{"compound": "wurtzite-structure AlN containing 8.33 at.% calcium and 8.33 at.% titanium relative to total cations", "system": "(0001) film, equibiaxial strain +1%, one SQS realization, cell contents Al40Ca4Ti4N48", "method": "LDA", "remark": "the same calculation in r2SCAN+rVV10 missed its lab check", "k_t² [%]": 14.1}
{"compound": "wurtzite-structure AlN containing 12.5 at.% zinc and 12.5 at.% titanium relative to total cations", "system": "zero pressure, one Al36Zn6Ti6N48 SQS", "method": "LDA", "remark": "the same calculation in r2SCAN+rVV10 missed its lab check", "k_t² [%]": 10.6}
{"compound": "wurtzite GaN with Zn on 6.25% of the cation sites and W on 2.08% of the cation sites", "system": "stress-free, one quasi-random Ga44Zn3WN48 cell", "method": "r²SCAN", "remark": "not checked against measurements", "k_t² [%]": 1.3}
{"compound": "wurtzite GaN containing 8.33 at.% neodymium relative to total cations", "system": "zero pressure, one Ga44Nd4N48 SQS", "method": "r2SCAN+rVV10", "remark": "not checked against measurements", "k_t² [%]": 2.5}
{"compound": "wurtzite GaN with Fe on 25% of the cation sites", "system": "stress-free, one quasi-random Ga36Fe12N48 cell", "method": "r2SCAN+rVV10", "remark": "not checked against measurements; the gap is narrow, which makes responses unsure; an electronic state is unsure", "k_t² [%]": 1.6}
{"compound": "wurtzite GaN with Sc on 41.7% of the cation sites, with the dopants filling adjacent basal planes in turn", "system": "stress-free, Ga28Sc20N48 cell", "method": "HSE", "remark": "not checked against measurements", "k_t² [%]": 4.0}
{"compound": "wurtzite GaN containing 25 at.% erbium relative to total cations", "system": "zero pressure, one Ga36Er12N48 SQS", "method": "r²SCAN", "remark": "not checked against measurements", "k_t² [%]": 7.1}
{"compound": "wurtzite-structure Al0.75Sc0.25N containing 8.33 at.% zinc and 8.33 at.% zirconium relative to total cations", "system": "zero pressure, one Al28Sc12Zr4Zn4N48 SQS", "method": "r²SCAN", "remark": "the same calculation in r2SCAN+rVV10 missed its lab check", "k_t² [%]": 19.0}